Calculated properties

* Mn6Ta3Zr2Hf in Cmmm, No. 65: optB86b-vdW (remark: doubtful: it includes the strain energy of another functional's geometry) energy of mixing ΔE_mix (reference states: HfTaMn2 and ZrTaMn2, both in space group P4/mmm) 0.406 meV per atom